Relaxed structures from a DFT study of interstitial Mg at the perfect screw dislocation in BN (F-43m)

They can include metastable forms and reference structures, such as a clean host or a free molecule. Learned potentials proposed many of the starting structures, and made any amorphous part.

The defect in the dipole's cell (B288MgN288), relaxed in r2SCAN:
577
Lattice="13.5706 -12.5353 1.2763 13.1723 12.5353 -1.2763 0 0 10.2107" pbc="T T T"
N 7.914 5.952 -0.522
B 16.786 4.478 -0.361
N 16.788 6.033 -0.371
B 9.399 6.473 -0.404
B 18.267 6.559 -0.447
N 10.887 3.877 -0.334
N 15.318 3.937 -0.3
B 12.359 4.418 -0.302
N 12.356 5.981 -0.308
B 13.825 6.523 -0.296
N 9.407 8.025 -0.349
N 13.82 8.087 -0.258
B 10.871 8.569 -0.264
B 15.285 8.627 -0.263
B 15.323 2.376 -0.242
N 10.867 10.135 -0.163
N 15.266 10.193 -0.178
B 12.311 10.682 -0.114
B 9.501 0.189 -0.007
B 2.738 0.291 0.041
B 25.092 0.233 0.057
N 8.147 -0.391 0.224
N 2.707 1.857 0.18
B 7.045 0.384 0.253
B 4.16 2.402 0.264
N 4.164 3.954 0.351
B 8.078 -1.861 0.463
N 7.133 1.856 0.528
B 22.043 2.338 0.465
N 22.019 3.897 0.499
B 5.647 4.471 0.482
B 20.006 -3.988 0.699
N 20.514 1.874 0.719
B 7.167 6.488 0.704
B 6.575 -3.898 0.757
N 6.571 -2.338 0.808
B 8.658 2.315 0.814
N 8.654 3.871 0.802
B 19.013 4.479 0.783
N 19.016 6.027 0.774
N 5.089 -4.418 0.859
N 17.534 3.955 0.89
B 10.141 4.396 0.898
N 10.141 5.953 0.901
B 16.041 6.55 0.936
N 20.093 -2.518 0.953
N 16.073 1.859 1.04
B 17.525 2.407 0.951
N 13.105 3.906 0.993
B 14.572 4.449 0.978
N 14.57 6.011 0.968
B 11.613 6.493 0.961
N 11.612 8.055 1.007
N 16.035 8.112 0.971
B 13.074 8.6 1.042
B 21.538 -1.964 1.114
B 3.548 -1.802 1.096
N 19.043 -0.202 1.112
B 20.438 0.448 1.087
N 11.658 1.796 1.065
B 13.115 2.341 1.056
N 13.059 10.166 1.129
B 14.51 10.711 1.149
N 21.503 -0.4 1.172
N 14.655 -0.253 1.227
B 11.707 0.224 1.236
B 16.091 0.296 1.155
N 10.282 -0.322 1.318
N 25.845 -0.283 1.29
N 3.493 -0.23 1.268
B 22.892 0.196 1.337
B 0.543 0.262 1.321
B 4.918 0.326 1.347
N 13.239 -2.368 1.42
N 17.64 -2.322 1.424
B 14.689 -1.822 1.357
B 19.001 -1.785 1.376
N 11.862 -10.729 1.491
B 13.323 -10.188 1.485
B 13.262 -3.933 1.518
B 10.288 -1.88 1.499
N 4.906 1.88 1.538
N 13.305 -8.623 1.556
B 14.776 -8.084 1.56
N 14.768 -6.522 1.579
B 11.803 -6.03 1.619
B 16.245 -5.987 1.604
N 11.795 -4.473 1.582
N 16.234 -4.422 1.564
B 17.714 -3.908 1.604
N 22.799 1.779 1.61
B 10.335 -8.117 1.68
N 10.324 -6.561 1.696
N 8.831 -2.422 1.681
B 6.369 2.405 1.728
N 19.228 -6.52 1.792
B 8.827 -3.951 1.756
N 6.397 3.935 1.811
B 7.333 -5.999 1.933
N 7.331 -4.446 1.944
B 21.263 4.442 1.857
N 20.753 -4.521 2.038
N 19.761 3.95 2.011
B 7.903 4.414 2.002
N 7.912 5.956 2.03
B 19.736 2.425 2.072
B 9.398 6.474 2.15
B 18.266 6.559 2.105
B 22.236 -4.001 2.194
B 4.337 -3.893 2.2
N 9.428 1.769 2.232
N 18.271 1.885 2.212
N 10.887 3.877 2.218
B 16.785 4.477 2.191
N 12.357 5.98 2.244
N 16.787 6.032 2.18
N 9.404 8.024 2.203
N 22.26 -2.449 2.327
N 4.316 -2.324 2.286
B 5.781 -1.791 2.253
B 10.898 2.309 2.28
B 15.32 2.375 2.313
N 15.317 3.936 2.251
B 12.359 4.417 2.251
B 13.826 6.523 2.256
N 13.821 8.086 2.294
B 10.868 8.569 2.289
B 15.286 8.627 2.289
B 23.695 -1.888 2.419
B 18.245 0.344 2.37
N 13.867 1.828 2.358
N 10.862 10.134 2.39
N 15.267 10.193 2.374
B 12.307 10.681 2.44
N 12.461 -0.288 2.541
N 5.692 -0.205 2.545
N 16.831 -0.219 2.458
B 9.501 0.189 2.545
B 13.898 0.26 2.481
B 16.853 -1.793 2.627
N 1.296 -0.256 2.554
N 23.652 -0.317 2.561
B 25.086 0.231 2.612
B 2.738 0.29 2.594
N 14.074 -10.705 2.723
N 15.427 -2.338 2.671
B 12.484 -1.855 2.679
N 2.707 1.857 2.733
B 11.102 -10.213 2.835
B 15.53 -10.162 2.755
N 15.519 -8.599 2.83
B 14.021 -6.011 2.85
N 14.008 -4.448 2.81
B 15.474 -3.911 2.794
N 11.036 -2.4 2.774
N 8.146 -0.391 2.776
B 7.045 0.384 2.806
B 4.16 2.402 2.817
N 11.08 -8.645 2.904
B 12.557 -8.11 2.861
B 16.991 -8.06 2.888
N 12.547 -6.548 2.877
N 16.99 -6.502 2.912
B 11.046 -3.955 2.868
N 4.164 3.955 2.904
B 9.576 -6.033 3.016
B 18.479 -5.982 3.005
N 9.573 -4.486 2.989
N 18.477 -4.419 2.983
B 8.078 -1.862 3.015
B 22.027 2.331 3.025
B 5.647 4.474 3.035
N 8.086 -6.541 3.141
N 7.133 1.856 3.081
N 22.014 3.894 3.052
B 7.16 6.508 3.25
B 6.575 -3.898 3.309
B 19.996 -3.945 3.25
N 20.503 1.86 3.261
B 19.009 4.484 3.338
N 19.015 6.031 3.328
N 5.089 -4.418 3.411
N 20.059 -2.444 3.423
N 6.57 -2.338 3.36
B 8.658 2.316 3.366
N 8.654 3.872 3.353
N 17.53 3.962 3.442
B 20.412 0.377 3.526
B 17.517 2.413 3.508
N 13.105 3.906 3.546
B 10.141 4.396 3.45
B 14.571 4.45 3.53
N 10.141 5.953 3.451
N 14.57 6.011 3.52
B 11.614 6.493 3.513
B 16.04 6.551 3.488
N 16.035 8.112 3.523
B 21.465 -1.894 3.598
B 3.549 -1.802 3.648
N 19.012 -0.181 3.639
N 11.657 1.796 3.618
N 16.064 1.864 3.594
B 13.114 2.341 3.609
N 11.614 8.055 3.557
B 13.075 8.6 3.593
N 21.504 -0.39 3.722
B 16.075 0.297 3.719
N 13.062 10.166 3.679
B 14.511 10.711 3.7
B 18.98 -1.704 3.786
N 14.64 -0.252 3.78
N 25.84 -0.284 3.843
N 3.494 -0.23 3.821
B 11.706 0.223 3.788
B 14.665 -1.826 3.915
N 10.281 -0.322 3.87
B 22.865 0.197 3.902
B 0.541 0.261 3.874
B 4.919 0.327 3.899
N 11.858 -10.732 4.045
B 13.32 -10.19 4.039
N 13.223 -2.37 3.971
N 17.624 -2.304 3.955
N 13.303 -8.625 4.109
B 14.774 -8.085 4.113
N 14.765 -6.523 4.132
N 11.79 -4.475 4.135
N 16.227 -4.419 4.116
B 13.254 -3.935 4.071
B 10.287 -1.881 4.051
N 4.906 1.881 4.091
B 10.331 -8.121 4.233
N 10.321 -6.563 4.249
B 11.8 -6.033 4.171
B 16.242 -5.986 4.158
B 17.711 -3.892 4.156
N 8.831 -2.422 4.233
N 22.792 1.784 4.167
N 19.226 -6.515 4.342
B 8.826 -3.951 4.309
B 6.37 2.407 4.28
N 6.397 3.938 4.362
B 21.26 4.442 4.41
B 7.332 -5.997 4.486
N 7.33 -4.445 4.497
N 20.741 -4.495 4.576
B 19.733 2.416 4.614
N 19.761 3.951 4.559
B 7.902 4.419 4.55
N 7.912 5.962 4.575
B 22.219 -3.975 4.734
B 16.783 4.482 4.743
N 16.786 6.036 4.732
B 9.397 6.479 4.695
B 18.265 6.562 4.657
N 9.406 8.027 4.744
B 4.337 -3.892 4.753
N 4.316 -2.323 4.839
B 5.781 -1.791 4.806
N 9.428 1.769 4.785
N 18.263 1.9 4.757
B 10.897 2.31 4.833
N 10.887 3.877 4.771
N 15.315 3.94 4.804
B 12.359 4.418 4.804
N 12.356 5.981 4.797
B 13.825 6.524 4.809
N 13.821 8.087 4.847
B 10.868 8.571 4.835
B 15.285 8.627 4.842
N 22.227 -2.433 4.851
B 18.247 0.347 4.907
N 13.864 1.83 4.912
B 15.318 2.378 4.865
N 10.869 10.135 4.93
N 15.267 10.193 4.926
B 23.668 -1.885 4.963
N 16.817 -0.213 5.003
B 13.893 0.261 5.034
B 12.311 10.682 4.985
N 1.297 -0.256 5.106
N 12.457 -0.288 5.095
N 23.645 -0.315 5.117
N 5.692 -0.205 5.098
B 9.501 0.189 5.098
B 2.738 0.291 5.146
N 15.4 -2.337 5.21
B 12.478 -1.855 5.232
B 16.844 -1.803 5.171
B 25.08 0.23 5.165
N 14.072 -10.706 5.276
B 15.529 -10.162 5.307
B 15.46 -3.908 5.342
N 11.032 -2.401 5.327
N 8.147 -0.39 5.329
N 2.707 1.857 5.285
B 11.095 -10.214 5.389
N 15.518 -8.599 5.383
B 12.554 -8.111 5.414
B 16.991 -8.059 5.44
N 12.544 -6.55 5.429
B 14.017 -6.012 5.402
N 13.999 -4.45 5.362
B 11.044 -3.956 5.422
B 7.045 0.385 5.358
B 4.161 2.404 5.369
N 11.077 -8.646 5.457
N 16.987 -6.502 5.464
N 9.572 -4.486 5.542
N 18.465 -4.413 5.523
N 4.164 3.956 5.456
B 9.575 -6.033 5.569
B 18.476 -5.971 5.555
B 8.078 -1.861 5.568
N 7.133 1.857 5.633
B 22.022 2.333 5.574
N 22.013 3.899 5.604
B 5.647 4.477 5.586
N 8.085 -6.539 5.693
B 19.982 -3.894 5.79
N 20.5 1.871 5.806
B 7.166 6.506 5.797
B 6.575 -3.897 5.862
N 6.571 -2.337 5.913
B 8.658 2.318 5.918
N 8.654 3.874 5.904
B 19.011 4.489 5.886
N 19.015 6.034 5.879
N 5.089 -4.416 5.963
N 20.038 -2.441 5.968
B 20.386 0.379 6.045
N 17.529 3.969 5.994
B 10.141 4.398 6.002
N 10.14 5.956 6.003
B 16.04 6.552 6.042
B 21.412 -1.907 6.116
N 16.064 1.87 6.145
B 17.519 2.424 6.051
N 13.104 3.907 6.099
B 14.571 4.451 6.083
N 14.569 6.012 6.074
B 11.612 6.495 6.065
N 11.612 8.057 6.109
N 16.035 8.113 6.076
B 13.073 8.6 6.145
B 3.549 -1.801 6.201
N 18.987 -0.143 6.151
N 11.657 1.796 6.171
B 13.114 2.342 6.162
N 13.06 10.167 6.231
N 21.484 -0.386 6.273
N 14.638 -0.25 6.333
B 11.706 0.224 6.342
B 16.077 0.301 6.26
B 14.51 10.711 6.253
N 17.531 -2.324 6.446
N 10.281 -0.321 6.424
N 25.845 -0.283 6.392
N 3.494 -0.23 6.373
B 0.543 0.262 6.425
N 13.22 -2.37 6.525
B 14.66 -1.824 6.461
B 22.857 0.193 6.45
B 4.919 0.327 6.452
N 11.856 -10.732 6.597
B 13.319 -10.19 6.591
B 13.252 -3.935 6.624
B 10.288 -1.88 6.605
B 18.935 -1.699 6.573
N 4.906 1.881 6.643
N 13.302 -8.625 6.661
B 14.773 -8.085 6.666
N 14.763 -6.525 6.684
B 11.799 -6.032 6.724
B 16.238 -5.986 6.709
N 11.789 -4.475 6.688
N 16.214 -4.427 6.666
B 17.681 -3.875 6.672
N 22.793 1.789 6.719
B 10.33 -8.119 6.786
N 10.321 -6.561 6.801
N 8.831 -2.421 6.787
B 6.37 2.407 6.832
N 19.228 -6.512 6.892
B 8.827 -3.95 6.862
N 6.398 3.938 6.914
B 7.333 -5.995 7.038
N 7.331 -4.443 7.049
B 21.264 4.449 6.959
N 20.762 -4.511 7.131
B 19.743 2.436 7.141
N 19.764 3.961 7.107
B 7.904 4.417 7.104
N 7.915 5.956 7.132
B 18.267 6.561 7.211
B 22.232 -3.99 7.272
B 4.337 -3.892 7.306
N 9.428 1.77 7.337
N 18.266 1.92 7.306
N 10.886 3.878 7.324
B 16.785 4.482 7.296
N 12.356 5.982 7.35
N 16.787 6.036 7.287
B 9.397 6.478 7.251
N 9.407 8.028 7.304
N 22.279 -2.446 7.374
N 4.316 -2.323 7.392
B 5.782 -1.79 7.359
B 18.256 0.379 7.403
B 10.897 2.31 7.386
B 15.321 2.379 7.416
N 15.317 3.94 7.358
B 12.358 4.419 7.356
B 13.825 6.524 7.362
N 13.82 8.087 7.4
B 10.868 8.571 7.391
B 15.285 8.627 7.395
B 23.699 -1.888 7.498
N 16.826 -0.206 7.549
N 13.867 1.831 7.466
N 10.867 10.136 7.49
N 15.266 10.193 7.479
B 12.31 10.682 7.542
B 13.897 0.262 7.586
B 16.828 -1.805 7.689
N 1.297 -0.255 7.658
N 12.46 -0.287 7.65
N 23.664 -0.311 7.661
N 5.692 -0.205 7.65
B 9.501 0.19 7.651
B 25.09 0.232 7.71
B 2.738 0.291 7.698
N 14.074 -10.705 7.828
N 15.396 -2.336 7.77
B 12.482 -1.854 7.788
N 2.707 1.857 7.838
B 11.097 -10.212 7.939
B 15.53 -10.16 7.859
N 15.52 -8.597 7.935
N 14.001 -4.449 7.916
B 15.464 -3.907 7.894
N 11.036 -2.4 7.882
N 8.147 -0.39 7.883
B 7.045 0.385 7.911
B 4.161 2.403 7.921
N 11.079 -8.643 8.009
B 12.556 -8.109 7.966
B 16.993 -8.056 7.992
N 12.545 -6.548 7.982
N 16.991 -6.498 8.016
B 14.019 -6.011 7.955
B 11.046 -3.954 7.976
N 4.165 3.956 8.009
B 9.577 -6.03 8.121
B 18.482 -5.967 8.102
N 9.573 -4.484 8.095
N 18.489 -4.407 8.076
B 8.079 -1.861 8.121
B 22.046 2.349 8.113
B 5.648 4.474 8.138
N 8.087 -6.535 8.246
N 7.133 1.856 8.185
N 22.022 3.907 8.155
B 20.026 -3.943 8.347
B 18.968 -1.702 8.272
N 20.53 1.895 8.333
B 6.575 -3.897 8.415
B 20.473 0.434 8.445
B 19.014 4.483 8.44
N 19.017 6.03 8.434
B 7.17 6.491 8.356
N 5.09 -4.417 8.517
N 6.571 -2.337 8.466
B 8.658 2.316 8.471
N 8.655 3.872 8.459
N 20.157 -2.492 8.577
B 21.555 -1.961 8.582
B 17.525 2.419 8.599
N 17.533 3.964 8.551
B 10.141 4.397 8.556
B 14.572 4.45 8.636
N 10.141 5.955 8.558
N 14.57 6.012 8.627
B 11.613 6.494 8.619
B 16.041 6.551 8.595
N 16.035 8.112 8.629
N 19.058 -0.124 8.66
N 11.658 1.797 8.724
N 16.072 1.867 8.699
B 13.115 2.342 8.714
N 13.105 3.907 8.652
N 11.612 8.056 8.664
B 13.074 8.6 8.699
B 3.548 -1.801 8.754
N 21.546 -0.376 8.776
B 16.088 0.302 8.801
N 13.06 10.167 8.786
B 14.51 10.711 8.807
N 25.845 -0.282 8.946
N 3.494 -0.23 8.926
N 14.651 -0.25 8.889
B 11.707 0.224 8.895
N 17.636 -2.297 8.989
B 14.676 -1.822 9.017
N 10.282 -0.321 8.977
B 22.899 0.203 8.993
B 0.544 0.262 8.978
B 4.918 0.326 9.004
N 11.861 -10.728 9.148
B 13.322 -10.188 9.142
N 13.232 -2.368 9.084
N 13.305 -8.622 9.214
B 14.776 -8.082 9.218
N 14.768 -6.52 9.236
N 11.793 -4.472 9.242
N 16.235 -4.415 9.217
B 13.259 -3.933 9.179
B 17.718 -3.863 9.223
B 10.289 -1.88 9.159
N 4.906 1.88 9.196
B 10.335 -8.113 9.337
B 11.803 -6.029 9.277
B 16.248 -5.98 9.259
N 8.832 -2.421 9.34
N 22.801 1.791 9.268
N 10.325 -6.558 9.354
N 19.23 -6.516 9.447
B 8.828 -3.95 9.415
B 6.369 2.406 9.385
N 6.398 3.935 9.468
B 21.267 4.443 9.512
B 7.334 -5.996 9.591
N 7.331 -4.444 9.603
N 20.762 -4.523 9.696
B 19.751 2.409 9.711
N 19.769 3.943 9.664
B 7.904 4.412 9.659
B 22.235 -3.993 9.842
B 4.337 -3.893 9.859
N 4.316 -2.324 9.945
B 5.781 -1.791 9.912
Mg 20.199 -1.146 9.909
N 9.428 1.769 9.89
N 18.284 1.886 9.864
B 10.898 2.31 9.939
N 22.262 -2.436 9.968
B 18.266 0.356 9.965
N 13.869 1.83 10.018
B 23.695 -1.887 10.069
N 16.859 -0.215 10.103
B 13.901 0.262 10.138
B 16.903 -1.781 10.222
N 1.297 -0.256 10.212
N 12.463 -0.286 10.202
N 23.659 -0.312 10.221
N 5.692 -0.205 10.203
N 15.451 -2.332 10.323
B 12.487 -1.854 10.34
N 14.074 -10.704 10.38
B 15.531 -10.161 10.412
B 15.485 -3.904 10.446
N 11.038 -2.399 10.435
B 11.104 -10.208 10.492
N 15.52 -8.598 10.488
B 12.559 -8.107 10.518
B 16.992 -8.059 10.545
N 12.549 -6.545 10.535
B 14.025 -6.008 10.507
N 14.013 -4.444 10.468
B 11.048 -3.954 10.528
N 11.083 -8.641 10.561
N 16.992 -6.501 10.569
N 9.574 -4.485 10.648
N 18.487 -4.419 10.642
B 9.578 -6.031 10.674
B 18.48 -5.979 10.658
N 8.087 -6.54 10.799
